Computed values

Compound, Symmetry, Functional, Calculated smallest direct gap including spin–orbit coupling (SOC) [eV]
BiLuO3, "R3c, no. 161", DFT (r2SCAN), 3.13
AgO6TeV, "P-31c, no. 163", DFT (r2SCAN), 0.39
BaNO2Ta, "P4/mmm, no. 123", DFT (r2SCAN), 0.63
Li8O6Sn, "R-3, no. 148", DFT (r2SCAN), 4.94